Computed values

* RbIrS2 (space group R3m): HSE06 computed energy band gap 2.32 eV
* sodium tantalum arsenide Na7TaAs4 (space group P-43m): HSE06 computed energy band gap 1.65 eV
* Sr3O2(O2) (space group Cm): DD-r2SCANH with spin-orbit coupling computed energy band gap 6.43 eV
* GeOSe (space group Cmc21): HSE06 computed energy band gap 3.05 eV
* Ac2Br3ClF2 (space group P3m1): HSE06 computed energy band gap 5.53 eV
* potassium lithium zinc sulfide KLiZnS2 (space group P3m1): r2SCAN computed energy band gap 2.32 eV
* brannerite-type CdV2O6 (space group C2/m): HSE06 computed energy band gap 3.69 eV
* Ge2TeSe (space group R3m): HSE06 computed energy band gap 0.76 eV
* Sn(NH3)2Br2 (space group Imm2): DD-r2SCANH with spin-orbit coupling computed energy band gap 3.70 eV
* strontium iridium silicide SrIr2Si2 (space group I4/mmm): r2SCAN+rVV10 computed energy band gap 0.00 eV
* lithium scandium molybdenum oxide LiScMo2O8 (space group P-3m1): HSE06 computed energy band gap 5.21 eV
* GeC4 (space group I41/a): HSE06 computed energy band gap 3.24 eV